Simulation summary

r2SCAN meta-GGA predicts that NbCu2 (I4/mmm) (on the lattice of MoCu2) has an elastic Debye temperature θ_D of 385.0 K. HSE12s predicts that CaPdSn (P21/c) has an average volume per atom of 24.4 Å³/atom.